At the r2SCAN+rVV10 level, vanadium and nitrogen co-doped monoclinic ZrO2 (P21/c) with cation-site and anion-site dopant fractions of 12.5% and 6.25% respectively (stress-free, one quasi-random Zr28V4O60N4 cell) shows a mean BEC of V of 4.70 e, a mean BEC of Zr of 5.39 e, a mean BEC of O of -2.67 e and a mean BEC of N of -2.39 e.